Q: What does MACE-MPA-0 (machine-learned potential) give for Pb₅CdSe₃Te₃ (No. 156)?
A: The Voigt–Reuss–Hill shear modulus is 13.34 GPa, the E_VRH is 36.25 GPa, the C11 is 55.18 GPa, the C12 is 38.90 GPa, the C13 is 33.60 GPa and the C33 is 62.41 GPa.